C9H11Cl2NO2 [C2/m, no. 12] | r2SCAN+rVV10 | shear modulus: 6.2 GPa | Young's modulus: 15.8 GPa | Poisson ratio: 0.28 | density: 1.69 g/cm³ | hydrostatic bulk modulus: 10.8 GPa | universal anisotropy index: 3.7
Rb2Se5 [P212121, no. 19] | r2SCAN+rVV10 | shear modulus: 8.5 GPa | Young's modulus: 21.6 GPa | Poisson ratio: 0.28 | density: 4.29 g/cm³ | hydrostatic bulk modulus: 15.9 GPa | universal anisotropy index: 0.15
Ca3Ga3Si2 [Cmcm, no. 63] | r2SCAN | shear modulus: 38.3 GPa | Young's modulus: 92.9 GPa | Poisson ratio: 0.21 | density: 3.53 g/cm³ | hydrostatic bulk modulus: 53.0 GPa | universal anisotropy index: 0.20
NdIrIn2 [Cmcm, no. 63] | r2SCAN | shear modulus: 32.1 GPa | Young's modulus: 86.6 GPa | Poisson ratio: 0.35 | density: 10.3 g/cm³ | hydrostatic bulk modulus: 94.4 GPa | universal anisotropy index: 1.7
Hf2Al4C5 [R-3m, no. 166] | r2SCAN | shear modulus: 144 GPa | Young's modulus: 348 GPa | Poisson ratio: 0.21 | density: 6.71 g/cm³ | hydrostatic bulk modulus: 198 GPa | universal anisotropy index: 0.06
SnBrCl [Pnma] | r2SCAN+rVV10 | shear modulus: 11.2 GPa | Young's modulus: 27.7 GPa | Poisson ratio: 0.24 | density: 4.56 g/cm³ | hydrostatic bulk modulus: 17.0 GPa | universal anisotropy index: 0.47
Mg2Zr [I4/mmm] | r2SCAN | shear modulus: 40.3 GPa | Young's modulus: 97.9 GPa | Poisson ratio: 0.22 | density: 3.48 g/cm³ | hydrostatic bulk modulus: 57.0 GPa | universal anisotropy index: 1.4
CuGaS2 [Pmn21] | r2SCAN | shear modulus: 35.0 GPa | Young's modulus: 91.3 GPa | Poisson ratio: 0.31 | density: 4.36 g/cm³ | hydrostatic bulk modulus: 78.2 GPa | universal anisotropy index: 0.82; vs measured: CuGaS2 (I-42d): density = 4.369 g/cm³ (single crystal); CuGaS2 (chalcopyrite, I-42d): bulk modulus = 94 GPa
MgWFe4 [F-43m, no. 216] | r2SCAN | shear modulus: 97.0 GPa | Young's modulus: 240 GPa | Poisson ratio: 0.24 | density: 9.15 g/cm³ | hydrostatic bulk modulus: 153 GPa | universal anisotropy index: 0.18
Na3GaAs2 [Ibam, no. 72] | r2SCAN+rVV10 | shear modulus: 10.5 GPa | Young's modulus: 26.8 GPa | Poisson ratio: 0.28 | density: 3.37 g/cm³ | hydrostatic bulk modulus: 14.5 GPa | universal anisotropy index: 5.9
BaW2TeO9 [P21, no. 4] | r2SCAN | shear modulus: 35.3 GPa | Young's modulus: 89.5 GPa | Poisson ratio: 0.27 | density: 7.02 g/cm³ | hydrostatic bulk modulus: 61.8 GPa | universal anisotropy index: 0.20
TlBiTe2 [R-3m] | r2SCAN+rVV10 | shear modulus: 20.4 GPa | Young's modulus: 51.3 GPa | Poisson ratio: 0.26 | density: 8.00 g/cm³ | hydrostatic bulk modulus: 34.6 GPa | universal anisotropy index: 2.9; vs measured: density = 8.06 g/cm³ (rhombohedral, experimental density)
ScRu5Ga4 [P4/mmm, no. 123] | r2SCAN | shear modulus: 88.7 GPa | Young's modulus: 232 GPa | Poisson ratio: 0.31 | density: 9.79 g/cm³ | hydrostatic bulk modulus: 202 GPa | universal anisotropy index: 0.12
Pd2N2F3 [C2/m, no. 12] | r2SCAN+rVV10 | shear modulus: 13.1 GPa | Young's modulus: 34.6 GPa | Poisson ratio: 0.32 | density: 4.68 g/cm³ | hydrostatic bulk modulus: 16.0 GPa | universal anisotropy index: 17
SrMgAu2Zn [I-4m2, no. 119] | r2SCAN | shear modulus: 19.3 GPa | Young's modulus: 52.5 GPa | Poisson ratio: 0.36 | density: 8.51 g/cm³ | hydrostatic bulk modulus: 63.0 GPa | universal anisotropy index: 0.38
Ag2InGaTe2Se2 [C2, no. 5] | r2SCAN+rVV10 | shear modulus: 14.2 GPa | Young's modulus: 39.0 GPa | Poisson ratio: 0.37 | density: 5.86 g/cm³ | hydrostatic bulk modulus: 50.0 GPa | universal anisotropy index: 0.88